DFT results

Compound, Case, Theory, Remark, Core-level C 1s binding-energy shift (relative to C bonded to N and 3 C in gaseous Mo(NtBu)2(NMe2)2) [eV]
α-cristobalite SiO₂(101) slab with single (Q3) silanols at a coverage of 4.9 nm⁻², "C atom (in C8H18MoN2; bonded to N and 3 C; one of 2 alike) of the adsorbed product of the step O-Mo(NtBu)2(NMe2)* + H → O-Mo(NtBu)2* + HNMe2 (earlier: Mo(NtBu)2(NMe2)2 binds at O-H and loses NMe2 as HNMe2), areal coverage of 0.61 per square nanometer", HSE06 ΔSCF on r2SCAN+rVV10 geometries, not checked against measurements; the product may have lower forms, 0.12